First-principles data

r2SCAN+D3(BJ) gives the neutral C interstitial (C_i) in AgPd3Zn in C2/m (30-atom cell) a density of states within about 0.4 eV of the Fermi energy of 0.351 states/eV per atom. HISS gives NiRu2Sc3 in P4/mmm a density of states within about 0.4 eV of the Fermi energy of 0.366 states/eV per atom. GGA-PBEsol gives a Fe-for-Ni substitution (FeNi) in C2NiTi4 in Cmcm (1 in 6) a density of states within about 0.4 eV of the Fermi energy of 0.594 states/eV per atom. rev-vdW-DF2 predicts that Al4Au3SbSr2 in P-4m2 has a density of states within about 0.4 eV of the Fermi energy of 0.425 states/eV per atom. LDA gives a Cd-for-Cu substitution (CdCu) in copper trifluoride in Im-3 (1 in 8) a density of states within about 0.4 eV of the Fermi energy of 0.479 states/eV per atom. vdW-DF2 predicts that TaTiV3W in R3m has a density of states within about 0.4 eV of the Fermi energy of 1.269 states/eV per atom. r2SCAN-L gives a Hf-for-Ti substitution (HfTi) (11-fold site) in GeSi2Ti6 in P31m (1 in 18) a density of states within about 0.4 eV of the Fermi energy of 0.686 states/eV per atom. r²SCAN predicts that Co8Ir4NiPt in C2 has a density of states within about 0.4 eV of the Fermi energy of 1.004 states/eV per atom, a degree of spin polarisation around EF of -47.88 %, a largest local magnetic moment (spin contribution) of 2.114 μB and an E_mix (ref. Ir2Co4Pt and Ir2Co4Ni, both Imm2) of -2.388 meV atom⁻¹. HSE predicts that a Cl-for-C substitution (ClC) in AlCTi3 in R-3m (1 in 7) has a density of states within about 0.4 eV of the Fermi energy of 0.535 states/eV per atom. r2SCAN+D3(BJ)-ATM gives a neutral V vacancy in TiNbV in P4/nmm (24-atom cell) a density of states within about 0.4 eV of the Fermi energy of 1.358 states/eV per atom. HSEsol gives KRuPb2O6 in P21/c a density of states within about 0.4 eV of the Fermi energy of 0.141 states/eV per atom, a degree of spin polarisation around EF of -29.89 % and a largest local magnetic moment (spin contribution) of 1.453 μB. r2SCAN+D3(BJ) gives VPt2Se4Te2 in C2/m a density of states within about 0.4 eV of the Fermi energy of 0.379 states/eV per atom, a degree of spin polarisation around EF of 35.62 % and a largest local magnetic moment (spin contribution) of 1.774 μB. rev-vdW-DF2 predicts that Ba2GaTe4 in P21/m (remark: doubtful: the k-mesh, or the interpolation on it, may be too coarse) has a density of states within about 0.4 eV of the Fermi energy of 0.049 states/eV per atom. r2SCAN+rVV10+SOC predicts that a Nb-for-W substitution (NbW) in ordered W0.5Mo0.5Ni in P4/mmm (1 in 8) has a density of states within about 0.4 eV of the Fermi energy of 0.884 states/eV per atom. GGA-PBEsol predicts that FeMnNi6 in P4/mmm has a density of states within about 0.4 eV of the Fermi energy of 0.862 states/eV per atom, a degree of spin polarisation around EF of -15.54 % and a largest local magnetic moment (spin contribution) of 3.205 μB. GGA-PBEsol predicts that Fe2Co2Ni3Au5 in Cm has a density of states within about 0.4 eV of the Fermi energy of 0.902 states/eV per atom, a degree of spin polarisation around EF of -61.75 %, a largest local magnetic moment (spin contribution) of 2.914 μB and an E_mix (ref. FeCoNi4 and FeCoAu4, both Amm2) of 45.38 meV atom⁻¹.